Calculated properties

Task: estimate the HSE06-D3(BJ)//r2SCAN+rVV10 with a CCSD(T) cluster correction result for the reaction O-InEt2* + H2O → O-InEt(OH)* + C2H6 (co-reactant's ligand exchange; following O-H* + InEt3 → O-InEt2* + C2H6; the grafted In is bonded to one O and one OH of the surface) on α-cristobalite SiO2(101) with 4.9 single silanols per nm² (1.63 nm² cell) (remark: r2SCAN+rVV10 missed its lab check on barriers).
Answer: intrinsic activation energy (adsorbed state to transition state) 1.32 eV, transition-state energy relative to the separated reactants 0.58 eV and reverse barrier from the adsorbed products 1.21 eV